First-principles data

When Pt on the Rh site in RhCa2 (Fm-3m) (1 in 16) is calculated with DFT-HSE06, the substitution energy is -1.4 eV.
We ran r²SCAN+rVV10 on a (110)-oriented surface of FeTa5 (P4/mmm) (9.0 Å film) and found that its surface energy is 2.9 J/m².
When a neutral Ba self-interstitial in Ga3Ba2Si (P-6m2) (24-atom cell, from the pure elements) is calculated with DFT (LDA) (remark: doubtful: it includes the strain energy of another functional's geometry), the defect formation energy is 1.5 eV.
We ran DFT-PBEsol on Cd on the Pt site in CuAu-type PtNi (12.5% Cd) (remark: doubtful) and found that its spin polarisation near the Fermi level is -33.16 %, its net spin moment of the cell is 6.689 μB and its largest spin moment on one atom is 0.591 μB.
We ran r²SCAN+SOC on a neutral C vacancy (site 4 of 4) in NbZr6C7 (R-3m) (42-atom cell) and found that its density of states within about 0.4 eV of the Fermi level is 0.216 states/eV per atom.
When Ge on the Al site in AlScO3 perovskite (Pnma) (25% Ge) is calculated with DFT-r2SCAN, the net spin moment of the cell is 1 μB and the largest spin moment on one atom is 0.286 μB.
We ran DFT-r2SCAN on ordered Mg0.125Cd0.625Hg0.25Te (Pm) and found that its density of states within about 0.4 eV of the Fermi level is 0.321 states/eV per atom.
We ran DFT-r2SCAN on a neutral Nb vacancy (site 4 of 4) in VNb4C2N3 (P3m1) (40-atom cell, from the pure elements) and found that its defect formation energy is 3.8 eV.
We ran HISS on RbHgTlCl6 (P312) and found that its mean electron mass is 0.85 electron masses.
We ran DFT-HSE06 on zinc-blende CdS (F-43m) and found that its calculated band gap is 2.1 eV. In experiments on it, the band gap is 2.42 eV (sphalerite, 298 K).
When Sb substituting for Sn (next to 2 Ge and 2 Sn) in Si2GeSn (Pmm2) (1 in 8) is calculated with DFT-HSE06, the density of states within about 0.4 eV of the Fermi level is 0.170 states/eV per atom.
When a neutral In vacancy (5-fold site) in In2Cd2O5 (R3m) (36-atom cell) is calculated with DD-r²SCANH, the net spin moment of the cell is 3 μB and the largest spin moment on one atom is 0.840 μB.
We ran DFT-HSE06 on a freestanding sheet of Ga6Se5S and found that its calculated widest gap near the Fermi level is 2.955 eV and its calculated gap between filled and empty levels is 2.955 eV.
We ran BEEF-vdW on Pd8AuSn6 (R-3) and found that its density of states within about 0.4 eV of the Fermi level is 0.383 states/eV per atom.
We ran r²SCAN+rVV10 on Bi on the Ti site in TiSe2O6 (R3) (1 in 4) (remark: doubtful: it includes the strain energy of another functional's geometry) and found that its substitution energy is 6.6 eV.
When a (010)-oriented surface of ordered Mg0.5Hg0.5S (Pmc2_1) (14.0 Å film) is calculated with DFT-PBEsol, the electron affinity is 4.8 eV.